1. CsGdBeTe3 (space group #63): r²SCAN+rVV10 shifted to the HSE06 gap RI (long-wavelength limit) 2.49, high-frequency dielectric constant 6.21, refractive index n (λ = 589 nm) 2.86, optical birefringence (λ → ∞) 0.169, birefringence (λ = 589 nm) 0.569, photon energy hν at the 1 per micron onset of direct absorption 2.11 eV
2. Sr2Pt4CuAs3 (space group #115): r²SCAN calculated density 10.6 g/cm^3
3. K4PbCl6 (space group R-3c): r²SCAN+rVV10 d_NN(Pb–Cl) 2.85 Å, d_NN(K–Cl) 3.12 Å
4. Ba2PoO (space group #129): r²SCAN+rVV10 hull distance 0.0 meV per atom, E_coh 4.84 eV/atom, calculated density 6.34 g/cm^3, ΔH_f (incl. SOC) -2.354 eV/atom
5. CeTiAsO2 (space group #63): HSE06 magnitude of the largest Ce magnetic moment within atomic spheres 0.94 Bohr magnetons
6. BaTmFe4O7 (space group #4): r²SCAN+U 46 component of the elastic stiffness tensor in Voigt notation -2.7 GPa
7. NaLaNiWO6 (space group P21/m): r²SCAN+U largest magnetic moment from the spin density integrated over an atomic sphere 1.71 Bohr magnetons
8. Ti9C4O2 (space group #165): r²SCAN volume per atom 11.6 Å³/atom
9. Y2Bi2O7 (space group #4): r²SCAN average atomic basin volume of yttrium from Bader analysis 12.9 Å3, average atomic basin volume of bismuth from Bader analysis 15.5 Å3, average atomic basin volume of oxygen from Bader analysis 14.5 Å3
10. CdTe (space group P42/mnm): r²SCAN+SOC VB spin splitting 0.00 meV, valence-band spin-splitting strength α_v 0.00 eV Å, spin splitting of the conduction band 0.00 meV, conduction-band spin-splitting coefficient α 0.00 eV Å
11. La4FeAg (space group C2/c): r²SCAN electronic DOS at the Fermi energy 0.87 per eV per atom
12. Ba4YNp3O12 (space group #12): r²SCAN total magnetic moment per atom 0.10 Bohr magnetons per atom